DFT results

With DFT-PBEsol, we obtain for $\mathrm{Te_{Se}}$ in Ga$_{2}$AgLiSe$_{4}$ (space group I$\bar{4}$, no. 82) (sublattice concentration 1/20) a substitution energy E$_{sub}$ of 0.6 eV. With DFT-r2SCAN, we obtain for ZnCd$_{3}$S$_{3}$Se (space group Pmm2, no. 25) an electron band mass of 0.14 m₀. With DFT-HSE06, we obtain for $\mathrm{Pb_{Mg}}$ in MgGeO$_{3}$ ilmenite (sublattice concentration 1/8) (remark: doubtful: it includes the strain energy of another functional's geometry) a substitution energy E$_{sub}$ of 6.3 eV. With DFT-HSE06, we obtain for an In$_{5}$Y$_{4}$Sr(110) slab (space group P4/mmm, no. 123) (film thickness 5.3 Å) (remark: doubtful) a density of states within about 0.2 eV of the Fermi energy of 0.533 states/eV per atom. With DD-RSH-CAM, we obtain for $\mathrm{Si_{In}}$ in CrInSr$_{3}$O$_{6}$ (space group R$\bar{3}$c, no. 167) (sublattice concentration 1/4) (remark: not the ground state; doubtful: the moment doesn't fit the electron count, so bands are partly filled on this k-mesh) a theoretical largest E$_{g}$ near the Fermi energy of 4.681 eV, a theoretical E$_{gap}$ (HOMO-LUMO) of 0.000 eV, a net spin magnetic moment per cell of 12 Bohr magnetons and a maximum local spin moment of 2.662 Bohr magnetons. With mTASK, we obtain for Pt4S3Se5 (space group Cm) a theoretical E$_{g}$ of 0.5 eV. With sX-LDA, we obtain for the (11-20) surface of LiN3 (space group R-3m) (9.7 Å film) a CBM depth below vacuum of 2.4 eV. With DFT-HSE06, we obtain for $\mathrm{Sb_{Sn}}$ (next to 5 S and 1 Te) in Sn$_{4}$S$_{6}$SeTe (space group Cm, no. 8) (sublattice concentration 1/8) a theoretical E$_{gap}$ (HOMO-LUMO) of 0.000 eV. Calculations on an InTi$_{2}$N(11$\bar{2}$0) slab (space group R$\bar{3}$m, no. 166) (film thickness 7.7 Å) with DFT-r2SCAN yield a surface energy σ of 1.8 J/m2. With optB88-vdW, we obtain for neutral $\mathrm{Ir_{Ru}}$ in IrRuMgGe (space group F$\bar{4}$3m, no. 216) (32-atom simulation cell, with respect to the elemental phases) (remark: doubtful: it includes the strain energy of another functional's geometry) an E$_{f}$ of -0.4 eV. Calculations on Ag$_{2}$LiCl$_{3}$ (space group I4/mmm, no. 139) with PET-OMat-S+D3(BJ) (machine-learned potential) yield a B$_{0}$ of 44 GPa. With DFT-PBEsol, we obtain for neutral $\mathrm{V_{Fe}}$ in Al$_{5}$Co$_{4}$Fe (space group P4/mmm, no. 123) (40-atom supercell) a mean outward displacement of first-shell atoms from the defect site of -0.020 angstrom and a largest displacement magnitude among host-lattice atoms of 0.034 angstrom.